crystal	case	functional	mean length of its Ge-Ge bonds to the surface (before the kick) [Å]	pre-kick Ge-Si surface-attachment bond length [angstrom]	Ge-H bond length within the group (before the kick) [Å]	Σq_Bader of the group before the kick [e]
Si0.5Ge0.5(100)-(2×1), with one H on each dimer atom	recoil ejection of GeH from the surface, kick along the outward normal to the group GeH as a whole, which has 2 Ge-Ge and 1 Ge-Si bonds to the surface and whose Ge lies 1.45 Å below the highest atom, 1.22 nm² cell at 0 K	r2SCAN	2.45	2.45	1.54	-0.08